Calculated properties

m-hafnia, complex of Si at the Hf position and Ti at the Hf position, charge +1, spin 1/2, about C1 symmetry, nucleus: Hf with 7 O at 2.05 to 2.23 Å, 3.71 Å from the atom with the most spin | PBEsol on HSE06 geometries (remark: a lower, rearranged state exists) | ∫(ρ↑ − ρ↓) dV over the atom's Voronoi cell -0.003 electrons
(001)-oriented monoclinic ZrO2 after surface hydroxylation (7.5 × 10¹⁴ OH/cm² in bridging sites), O atom (in Cl2HHfO; bonded to H and Hf, and to Zr of the surface) of the adsorbed product of the step O-HfCl3* + H2O → O-HfCl2(OH)* + HCl (earlier: HfCl4 binds at O-H and loses Cl as HCl), adsorbate coverage of 0.93 per nm² | r2SCAN on r2SCAN+rVV10 geometries (remark: the product may have lower forms) | atoms-in-molecules (AIM) charge on O in the ground state -1.32 e | Bader charge on core-ionised O, counting the hole's positive charge -0.80 e | adsorbate Bader electron gain in the core-hole state (overstates charge transfer) 0.22
hydrolytic cleavage of the Si–N bond of SiF2-NH in the cyclic silicon nitride cluster SiF2NH(SiH2NH) by aqueous acid (H3O⁺), reactants plus 3 explicit H2O, etchant conc. 1 M, direct non-adduct route | DLPNO-CCSD(T)/CBS//B3LYP-D4 plus ωB97M-V/SMD solvation (remark: this method missed its lab check; the change with temperature is unreliable; rough, as its top isn't a saddle; ωB97M-V's Si-N barriers are far below those from measured etch rates) | base-10 logarithm of the per-bond Eyring rate in s⁻¹ at 80 °C and an etchant concentration of 1 mol L⁻¹ 5.6 | base-10 logarithm of the per-bond Eyring rate in s⁻¹ at 160 °C and an etchant concentration of 1 mol L⁻¹ 5.3
GaN (wurtzite), Zn content 4.17% and Sn content 4.17% of cation sites, stress-free, single Ga44Zn2Sn2N48 special quasirandom structure, collective polarization reversal through the hexagonal-BN-like intermediate | PBEsol (remark: not checked against measurements) | ΔEsw (switching barrier) 441.9 meV per formula unit | energy of the polarization-reversed state with respect to the starting state, for a fixed dopant arrangement 1.2 meV per formula unit | Psp (half the switching charge along c) 132.3 μC/cm2
amorphous ternary oxide containing indium and gallium in a mole ratio of 1 to 1, In atom (neighbours O at 2.06, 2.08, 2.08, 2.17 and 2.18 Å; nearest metal In at 3.27 Å; 2.61 Å from the defect) at interstitial H (charge +1; as a hydroxyl; nearest metals In at 2.5 Å, In at 2.6 Å, In at 2.7 Å, Ga at 2.8 Å and Ga at 2.8 Å) | LAK ΔSCF on r2SCAN geometries (remark: not checked against measurements; a learned potential made the glass; includes a lasting rearrangement of the glass; without the cell's charged background, about 0.2 eV higher per unit of positive charge) | In 3d binding energy relative to the average for indium in the defect-free film 0.27 eV
amorphous ternary oxide containing indium and zinc in a mole ratio of 1 to 1, In atom (bonded to 5 O and 1 H; to 6 O without the defect; 1.95 Å from the defect) at an O vacancy holding two H (charge 0; as two H on metals; the missing O was bonded to 3 In; nearest metals In at 1.9 Å, In at 2.3 Å, In at 2.4 Å, Zn at 3.2 Å and Zn at 3.3 Å) | r²SCAN (remark: such values missed their lab check, which had only other elements; a learned potential made the glass; includes a lasting rearrangement of the glass) | indium-115 quadrupolar coupling C_Q 98 MHz | electric field gradient asymmetry parameter 0.60
cubic gallium arsenide, complex of Si at the Ga position and a vacant As site, charge +1, spin 1/2, about Cs symmetry, nucleus: As with 4 Ga at 2.44 to 2.50 Å, 6.13 Å from the atom with the most spin, mean of 2 alike | HSE06 (remark: this charge is never the stable one) | ⁷⁵As nuclear quadrupole coupling constant 26.7 MHz | asymmetry parameter η 0.76 | ∫(ρ↑ − ρ↓) dV over the atom's Voronoi cell 0.032 electrons | s-projected spin magnetization within the atom's PAW sphere 0.003 electrons | net p-electron spin within the atom's projector augmented-wave sphere 0.016 electrons
In_1 on Au(111) | RPBE (remark: the same calculation in r2SCAN+rVV10 missed its lab check on barriers) | lowest hopping diffusion barrier 0.036 eV | exchange diffusion barrier with a surface atom 0.439 eV
N dopant at the O site of amorphous Ga-Zn-O with cation ratio Ga:Zn = 2:1, O site, originally CN = 3 with r(O–Ga) = 1.80, 1.84 Å and r(O–Zn) = 2.13 Å | HISS (remark: a learned potential made the glass; not checked against measurements, and a related check on crystals missed; one site in one model) | trap depth Ec − Et (+/−) 1.84 eV | trap level Et − Ev (+/−) 1.96 eV
uncoated W2N(001) in the tetragonal β-Mo2N structure type, ordered monolayer of the thiol C12H26S (R-SH → RS* + ½ H2, R = dodecyl), 3.64 × 10¹⁴ molecules/cm², 2 per cell | rev-vdW-DF2 (remark: this kind of calculation missed its lab check; such changes were mostly too negative) | WF shift vs. uncoated substrate -0.89 eV
amorphous In-Ga oxide (In:Ga = 2:1), In atom (bonded to 5 O and 1 H; to 6 O without the defect; 2.06 Å from the defect) at an O vacancy holding two H (charge 0; as two H on metals; the missing O was bonded to 1 In and 2 Ga; nearest metals Ga at 1.9 Å, Ga at 2.0 Å, In at 2.5 Å, In at 3.1 Å and In at 3.3 Å) | r²SCAN (remark: such values missed their lab check, which had only other elements; a learned potential made the glass) | indium-115 quadrupolar coupling C_Q 102 MHz | electric field gradient asymmetry parameter 0.41
the aqueous cleavage of the Si-O bond of SiF3-OPO(OH)2 (a cluster model of phosphosilicate glass) by water (helped by H3PO4), 3 further explicit waters, etchant at 1 mol/L, associative path | ωB97M-V/C-PCM//B3LYP-D4 (remark: this method missed its lab check; the change with temperature is unreliable) | base-10 logarithm of the per-bond Eyring rate in s⁻¹ at 80 °C and an etchant concentration of 1 mol L⁻¹ 4.2 | base-10 logarithm of the per-bond Eyring rate in s⁻¹ at 160 °C and an etchant concentration of 1 mol L⁻¹ 5.9